* reaction Ru(CH2CHCHCH2)(PhEt)* → Ru(CH2CHCHCH)(PhEt)* + H* on Ru(10-11), PhEt: ethylbenzene: optB88-vdW//rev-vdW-DF2 (remark: the same calculation in rev-vdW-DF2 missed its lab check; the barrier may be far too high, as the path may not begin at the reactant's lowest pose) activation barrier from the adsorbed reactant 0.88 eV, energy of the transition state relative to the gas-phase reactant -3.97 eV
* reaction Sc(Me-amd)3* → Sc(Me-amd)2* + Me-amd* on Al/Sc-terminated Al3Sc(111), Me-amd: N,N'-dimethylacetamidinate: rev-vdW-DF2 (remark: this method missed its lab check) activation barrier from the adsorbed reactant 0.18 eV, energy of the transition state relative to the gas-phase reactant -2.45 eV
* the reaction Rh(C2H4)2(Cp)* → Rh(C2H4)(Cp)* + C2H4* on Rh(111): optB88-vdW//rev-vdW-DF2 (remark: the same calculation in rev-vdW-DF2 missed its lab check; a lower path, on which other bonds change too, may exist) activation barrier from the adsorbed reactant 1.51 eV, energy of the transition state relative to the gas-phase reactant 0.13 eV
* surface reaction MoOCl3_ads → MoOCl2_ads + Cl_ads on single-crystal Mo(110): optB88-vdW//rev-vdW-DF2 (remark: the same calculation in rev-vdW-DF2 missed its lab check; it probably has a faster way to split) activation barrier from the adsorbed reactant 0.18 eV, energy of the transition state relative to the gas-phase reactant -5.10 eV